α-cristobalite SiO2(101) with 4.9 single silanols per nm², reaction O-Co(iPr-amd)* + N2H4 → O-Co(NHNH2)* + HiPr-amd (co-reactant's ligand exchange; following O-H* + Co(iPr-amd)2 → O-Co(iPr-amd)* + HiPr-amd; the grafted Co is bonded to one O and one OH of the surface; iPr-amd = N,N'-diisopropylacetamidinato), 1.63 nm² cell by r²SCAN+rVV10 (remark: the reference surface isn't in its lowest form; the reference surface relaxed to a lower form) => Co-N bond length of the newly formed bond in the product 1.82 angstrom